compound	case	theory	remark	NQCC C_Q for Ga-71 [MHz]
a-Ga-Zn-O (cation ratio Ga:Zn = 5:1)	Ga atom (bonded to 4 O; to 5 O without the defect; 2.57 Å from the defect) at interstitial H (charge -1; as H on metal; nearest metals Ga at 1.6 Å, Ga at 2.6 Å, Ga at 2.7 Å, Ga at 2.8 Å and Zn at 2.9 Å)	HSE06 on r2SCAN geometries	such values missed their lab check; a learned potential made the glass; usually not the lowest form at this charge	16.7